{"formula": "Sc4AgNi2Cd", "sg": "R-3m", "xc": "r2SCAN", "calculated energy band gap [eV]": 0.0}
{"formula": "hexagonal CsLaTe2", "sg": "P6_3/mmc, No. 194", "xc": "PBEsol+SOC", "average electron effective mass [m_0]": 0.52}
{"formula": "rhombohedral Sc2GeO4", "sg": "R-3m, No. 166", "xc": "PBEsol", "average electron effective mass [m_0]": 0.60}
{"formula": "monoclinic NbPtAg3Pd", "sg": "Pm, No. 6", "case": "ordered Amm2 structure", "xc": "HSEsol", "calculated energy band gap [eV]": 0.0}
{"formula": "tetragonal Y6Ga2CN", "sg": "P4/mmm, No. 123", "xc": "LDA", "volume per atom [Å³/atom]": 21}
{"formula": "orthorhombic Ta6CrMo5", "sg": "Immm, No. 71", "xc": "PBEsol", "bulk modulus B [GPa]": 244}
{"formula": "rhombohedral CaGe2P2", "sg": "R-3m, No. 166", "case": "-0.8% isotropic strain within the (0001) plane", "xc": "r2SCAN", "volume per atom [Å³/atom]": 20}
{"formula": "orthorhombic La2AgAuSn4", "sg": "Amm2, No. 38", "xc": "PBEsol", "volume per atom [Å³/atom]": 25}
{"formula": "orthorhombic Na3PSe4", "sg": "Pmn2_1, No. 31", "xc": "PET-MAD-S 1.6 (machine-learned potential)", "Voigt–Reuss–Hill shear modulus [GPa]": 4.46, "VRH-averaged elastic modulus E [GPa]": 12.51, "Poisson's ratio (Voigt–Reuss–Hill average)": 0.404, "speed of sound (longitudinal, polycrystalline) [km s⁻¹]": 3.087, "S-wave velocity of the polycrystalline material [km s⁻¹]": 1.240, "ΘD (elastic) [K]": 134.9}
{"formula": "tetragonal Nb3Ta5", "sg": "P4/mmm, No. 123", "xc": "r²SCAN-L", "electronic density of states near the Fermi level (within about 0.2 eV) [states/eV per atom]": 1.425}
{"formula": "tetragonal NiCo2Al3", "sg": "I4/mmm, No. 139", "xc": "revTPSS", "remark": "doubtful: it includes the strain energy of another functional's geometry", "formation enthalpy [eV/atom]": -0.6}
{"formula": "HfSiO4", "sg": "F-43m", "case": "-1.2% uniaxial strain along [110]", "xc": "PBEsol", "energy relative to the unstrained structure [meV/atom]": 0.654, "uniaxial tensile stress (negative in compression) [GPa]": -0.778}
{"formula": "trigonal Ca3FeNb2O9", "sg": "P-3m1, No. 164", "xc": "r²SCAN+rVV10", "electronic density of states near the Fermi level (within about 0.4 eV) [states/eV per atom]": 0.147, "spin polarization around the Fermi energy [%]": -92.53, "largest local magnetic moment (spin contribution) [Bohr magnetons]": 3.783}
{"formula": "orthorhombic NbMoWReSe8", "sg": "Pmm2, No. 25", "case": "-0.75% isotropic strain within the (010) plane", "xc": "r²SCAN+D3(BJ)", "electronic density of states near the Fermi level (within about 0.4 eV) [states/eV per atom]": 0.408, "energy relative to the unstrained structure [meV/atom]": 1.566, "average in-plane stress (σxx + σyy)/2 (tensile > 0) [GPa]": -1.556}
{"formula": "zinc-blende MgSe", "observed": "band gap = 4.05 eV (zinc blende, 300 K)", "xc": "PBEsol+D3(BJ)", "calculated direct gap Eg,dir [eV]": 2.663}
{"formula": "Ba5Sb2OS", "sg": "P4/mmm", "xc": "PBEsol", "remark": "without LO-TO splitting", "top zone-centre optical mode [1/cm]": 256}
{"formula": "trigonal Ga7AlTe2Se6", "sg": "P3m1, No. 156", "xc": "HSE06+D3", "volume per atom [Å³/atom]": 26}
{"formula": "orthorhombic PbS", "sg": "Amm2, No. 38", "case": "+1.5% isotropic strain within the (001) plane", "observed": "unstrained PbS (rocksalt, Fm-3m): smallest direct gap = 0.41 eV (300 K)", "xc": "sX-LDA", "calculated direct gap Eg,dir [eV]": 0.825}
{"formula": "trigonal Au2SnBi", "sg": "P3m1, No. 156", "case": "lattice fixed to that of Cu2SnBi", "xc": "PBEsol", "electronic density of states near the Fermi level (within about 0.4 eV) [states/eV per atom]": 0.338}
{"formula": "orthorhombic Zr6AlGaN2", "sg": "Amm2, No. 38", "xc": "SevenNet-0 (machine-learned potential)", "volume per atom [Å³/atom]": 17}
{"formula": "C3H5Br5NNb", "sg": "Pna21", "xc": "HSE06+D3(BJ)", "softest optical mode frequency at q = 0 (negative if unstable) [1/cm]": 13.71}
{"formula": "tetragonal MgHf3N4", "sg": "I4/mmm, No. 139", "case": "+2.25% uniaxial strain parallel to [001]", "xc": "PET-MAD-S 1.6 (machine-learned potential)", "energy relative to the unstrained structure [meV/atom]": 7.749, "uniaxial tensile stress (negative in compression) [GPa]": 9.284}
{"formula": "rhombohedral PbAl2ZrO6", "sg": "R32, No. 155", "xc": "r2SCAN", "volume per atom [Å³/atom]": 10}
{"formula": "LaRhSi2", "sg": "Cmcm", "case": "-1% uniaxial strain along [010]", "observed": "unstrained LaRhSi2 (oC16 (CeNiSi2 type), Cmcm): band gap = 0 eV (a metal, no gap)", "xc": "r²SCAN-L", "calculated energy band gap [eV]": 0.0}